Computed values

According to r2SCAN-D4/SMD//B3LYP-D4, the aqueous cleavage of the Si-H bond of Si(OH)2F-H by HF2⁻ (3 further explicit waters, etchant at 1 mol/L, associative path) (remark: this method missed its lab check; the change with temperature is unreliable) has a log10 of the Eyring rate per bond in s⁻¹ (80 °C, 1 mol/L of etchant) of 6.5.
According to ωB97M-V/C-PCM//B3LYP-D4, acid hydrolysis of the Si–O bond in the low-k organosilicate cluster model Si(CH3)3-OSiH3 by aqueous H3O⁺ (3 further explicit waters, etchant at 1 mol/L, direct path with no adduct) (remark: this method missed its lab check; the change with temperature is unreliable; probably too high, as the hydronium must stay beside the bond) has a log10 of the Eyring rate per bond in s⁻¹ (80 °C, 1 mol/L of etchant) of -3.0 and a log10 of the Eyring rate per bond in s⁻¹ (160 °C, 1 mol/L of etchant) of -1.5.
According to ωB97M-V/C-PCM//B3LYP-D4, the aqueous cleavage of the Si-H bond of Si(SiH3)3-H (a cluster model of silicon) by F⁻ with NH4⁺ (3 further explicit waters, etchant at 1 mol/L, its parts already together, associative path) (remark: this method missed its lab check; the change with temperature is unreliable) has a log10 of the Eyring rate per bond in s⁻¹ (80 °C, 1 mol/L of preassociated etchant) of -3.8.
At the DLPNO-CCSD(T)/CBS//B3LYP-D4 plus ωB97M-V/SMD solvation level, the aqueous oxidation of the Si-H bond of Si(SiH3)2(OH)-H (a cluster model of silicon) by HO2⁻ (3 further explicit waters, etchant at 1 mol/L, multistep oxidation) (remark: this method missed its lab check; the change with temperature is unreliable) shows a log10 of the Eyring rate per bond in s⁻¹ (80 °C, 1 mol/L of etchant) of 5.0.
At the LC-ωPBE-D3(BJ)/SMD//B3LYP-D4 level, the aqueous cleavage of the Sb-O bond of Sb(OH)2-OSb(OH)2 (a cluster model of the native oxide of a III-V compound of Sb) by H2O2 (keeping its O-O bond) (3 further explicit waters, etchant at 1 mol/L, associative path) (remark: this method missed its lab check; the change with temperature is unreliable) shows a log10 of the Eyring rate per bond in s⁻¹ (80 °C, 1 mol/L of etchant) of 0.0.
According to ωB97M-V/C-PCM//B3LYP-D4, the aqueous oxidation of the Si-Ge bond of SiH(GeH3)(OH)-GeH3 (a cluster model of SiGe) by peracetic acid (3 further explicit waters, etchant at 1 mol/L, multistep oxidation) (remark: this method missed its lab check; the change with temperature is unreliable; ωB97M-V's barriers for Ge and SiGe are far above those from measured etch rates) has a log10 of the Eyring rate per bond in s⁻¹ (80 °C, 1 mol/L of etchant) of -1.2.
According to ωB97M-V/C-PCM//B3LYP-D4, the aqueous cleavage of the Zn-O bond of Zn(OH)(H2O)2-OSn(OH)3 (a cluster model of an oxide of In, Ga, Zn or Sn, such as IGZO or ITO) by H2O2 (keeping its O-O bond) (3 further explicit waters, etchant at 1 mol/L, a path on which the metal first binds the new group) (remark: this method missed its lab check; the change with temperature is unreliable; the metal has fewer neighbors than in many solids, so may react far more easily than its film; the metal may hold too few waters; ωB97M-V's barriers on metals are below measured ones; forms with a further bridge, which can be much lower, were left out) has a log10 of the Eyring rate per bond in s⁻¹ (80 °C, 1 mol/L of etchant) of 8.5.
At the LC-ωPBE-D3(BJ)/SMD//B3LYP-D4 level, the aqueous cleavage of the Ga-O bond of Ga(OH)2(H2O)-OZn(OH)(H2O)2 (a cluster model of an oxide of In, Ga, Zn or Sn, such as IGZO or ITO) by OH⁻ (3 further explicit waters, etchant at 1 mol/L, hydrolysis) (remark: this method missed its lab check; the change with temperature is unreliable; the metal has fewer neighbors than in many solids, so may react far more easily than its film; the metal may hold too few waters; ωB97M-V's barriers on metals are below measured ones; forms with a further bridge, which can be much lower, were left out) shows a log10 of the Eyring rate per bond in s⁻¹ (80 °C, 1 mol/L of etchant) of 6.9.
According to ωB97M-V/C-PCM//B3LYP-D4, Si nitride Si-N bond cleavage by HF + H3O⁺ (Si(NH2)(OH)2-NH2 cluster, water as solvent) (3 further explicit waters, etchant at 1 mol/L, its parts already together, associative path) (remark: this method missed its lab check; the change with temperature is unreliable; ωB97M-V's Si-N barriers are far below those from measured etch rates) has a log10 of the Eyring rate per bond in s⁻¹ (80 °C, 1 mol/L of preassociated etchant) of 6.0.
According to ωB97M-V/C-PCM//B3LYP-D4, the aqueous-phase attack of the HF2⁻ ion that cleaves the Si–N bond of Si(NHSiH3)2(NH2)-NHSiH3 (a cluster representing silicon nitride) (3 further explicit waters, etchant at 1 mol/L, associative path) (remark: this method missed its lab check; the change with temperature is unreliable; probably overstates the barrier, as another protonated group would leave first; ωB97M-V's Si-N barriers are far below those from measured etch rates) has a log10 of the Eyring rate per bond in s⁻¹ (80 °C, 1 mol/L of etchant) of 1.6.
At the LC-ωPBE-D3(BJ)/SMD//B3LYP-D4 level, the cleavage of the Si–H bond in SiH(SiH3)2-H (Si cluster model) by aqueous HF2⁻ (6 further explicit waters, etchant at 1 mol/L, associative path) (remark: this method missed its lab check; the change with temperature is unreliable) shows a log10 of the Eyring rate per bond in s⁻¹ (80 °C, 1 mol/L of etchant) of -0.8.
According to PBE0-D3(BJ)/SMD//B3LYP-D4, the aqueous wet-etch step in which water, with help from HF, breaks the Si-F bond of the fluorinated SiO2 model cluster Si(OSiH3)(OH)2-F (3 further explicit waters, etchant at 1 mol/L, associative path) (remark: this method missed its lab check; the change with temperature is unreliable) has a log10 of the Eyring rate per bond in s⁻¹ (80 °C, 1 mol/L of etchant) of -0.1.
According to LC-ωPBE-D3(BJ)/SMD//B3LYP-D4, the H2O2-induced oxidation in water of the Si–Ge linkage in a SiH(GeH3)(SiH3)–GeH3 cluster representing SiGe (3 further explicit waters, etchant at 1 mol/L, multistep oxidation) (remark: this method missed its lab check; the change with temperature is unreliable; ωB97M-V's barriers for Ge and SiGe are far above those from measured etch rates) has a log10 of the Eyring rate per bond in s⁻¹ (80 °C, 1 mol/L of etchant) of -12.2.
According to r2SCAN-D4/SMD//B3LYP-D4, the H2O2-induced oxidation in water of the Si–Ge linkage in a Si(GeH3)2(OH)–GeH3 cluster representing SiGe (3 further explicit waters, etchant at 1 mol/L, multistep oxidation) (remark: this method missed its lab check; the change with temperature is unreliable; ωB97M-V's barriers for Ge and SiGe are far above those from measured etch rates) has a log10 of the Eyring rate per bond in s⁻¹ (80 °C, 1 mol/L of etchant) of 1.8.
According to PBE0-D3(BJ)/SMD//B3LYP-D4, SiGe oxide etching by HF2⁻(aq) (cluster GeF3-OSiH3, Ge-O bond broken) (3 further explicit waters, etchant at 1 mol/L, associative path) (remark: this method missed its lab check; the change with temperature is unreliable) has a log10 of the Eyring rate per bond in s⁻¹ (80 °C, 1 mol/L of etchant) of 6.3.
According to PBE0-D3(BJ)/SMD//B3LYP-D4, the Si–Ge oxidation reaction between HO2⁻ and the Si(GeH3)2(OH)–GeH3 molecular cluster model of SiGe in aqueous solution (3 further explicit waters, etchant at 1 mol/L, multistep oxidation) (remark: this method missed its lab check; the change with temperature is unreliable; ωB97M-V's barriers for Ge and SiGe are far above those from measured etch rates) has a log10 of the Eyring rate per bond in s⁻¹ (80 °C, 1 mol/L of etchant) of 5.7.
According to DLPNO-CCSD(T)/CBS//B3LYP-D4 plus ωB97M-V/SMD solvation, the reaction SiH2(OH)-Si(OH)3 + F⁻ (Si-Si cleavage, aqueous, Si cluster model) (3 further explicit waters, etchant at 1 mol/L, associative path) (remark: this method missed its lab check; the change with temperature is unreliable) has a log10 of the Eyring rate per bond in s⁻¹ (80 °C, 1 mol/L of etchant) of -0.4.
At the PBE0-D3(BJ)/SMD//B3LYP-D4 level, the attack of HF on Si(OH)3-OTi(OH)3 (a cluster representing titanium silicate) that breaks the Si–O bond in water (3 further explicit waters, etchant at 1 mol/L, associative path) (remark: this method missed its lab check; the change with temperature is unreliable; the metal has fewer neighbors than in many solids, so may react far more easily than its film; the metal may hold too few waters; forms with a further bridge, which can be much lower, were left out) shows a log10 of the Eyring rate per bond in s⁻¹ (80 °C, 1 mol/L of etchant) of 4.3.
At the ωB97M-V/C-PCM//B3LYP-D4 level, OH⁻-induced splitting of Si(OH)3-OSiH3 (SiO2 model cluster) at its Si–O bond under aqueous conditions (no further explicit waters, etchant at 1 mol/L, associative path) (remark: this method missed its lab check; the change with temperature is unreliable; with so few waters the separated reactants lie too high, so the etchant seems too reactive) shows a log10 of the Eyring rate per bond in s⁻¹ (80 °C, 1 mol/L of etchant) of 5.5.
According to LC-ωPBE-D3(BJ)/SMD//B3LYP-D4, the aqueous cleavage of the Si-N bond of Si(NH2)3-NH2 (a cluster model of silicon nitride) by acetic acid (3 further explicit waters, etchant at 1 mol/L, associative path) (remark: this method missed its lab check; the change with temperature is unreliable; ωB97M-V's Si-N barriers are far below those from measured etch rates) has a log10 of the Eyring rate per bond in s⁻¹ (80 °C, 1 mol/L of etchant) of 8.2.
At the LC-ωPBE-D3(BJ)/SMD//B3LYP-D4 level, the aqueous cleavage of the Si-N bond of Si(OSi(OH)3)(OH)2-NHSiH3 (a cluster model of nitride with silica on it) by acid hydrolysis with H3O⁺ (3 further explicit waters, etchant at 1 mol/L, associative path) (remark: this method missed its lab check; the change with temperature is unreliable; ωB97M-V's Si-N barriers are far below those from measured etch rates) shows a log10 of the Eyring rate per bond in s⁻¹ (80 °C, 1 mol/L of etchant) of 4.1 and a log10 of the Eyring rate per bond in s⁻¹ (160 °C, 1 mol/L of etchant) of 3.4.
At the LC-ωPBE-D3(BJ)/SMD//B3LYP-D4 level, the HF-facilitated reaction of water with Si(OH)3-Cl that breaks the Si–Cl bond in aqueous solution (3 further explicit waters, etchant at 1 mol/L, direct path with no adduct) (remark: this method missed its lab check; the change with temperature is unreliable) shows a log10 of the Eyring rate per bond in s⁻¹ (80 °C, 1 mol/L of etchant) of 3.0.
According to ωB97M-V/C-PCM//B3LYP-D4, H2PO4⁻ attack on cluster-modeled low-k organosilicate (Si(OSiH3)2(CH3)-OSiH3) in water with Si-O bond rupture (3 further explicit waters, etchant at 1 mol/L, associative path) (remark: this method missed its lab check; the change with temperature is unreliable) has a log10 of the Eyring rate per bond in s⁻¹ (80 °C, 1 mol/L of etchant) of 1.2 and a log10 of the Eyring rate per bond in s⁻¹ (160 °C, 1 mol/L of etchant) of 1.4.
According to ωB97M-V/C-PCM//B3LYP-D4, the H3O⁺-assisted cleavage of the Si-N bond in SiH(NH2)2-NHSiH3 (a model cluster for hydrogen-rich silicon nitride or polysilazane) by aqueous HF (3 further explicit waters, etchant at 1 mol/L, its parts already together, associative path) (remark: this method missed its lab check; the change with temperature is unreliable; probably overstates the barrier, as another protonated group would leave first; ωB97M-V's Si-N barriers are far below those from measured etch rates) has a log10 of the Eyring rate per bond in s⁻¹ (80 °C, 1 mol/L of preassociated etchant) of 7.6.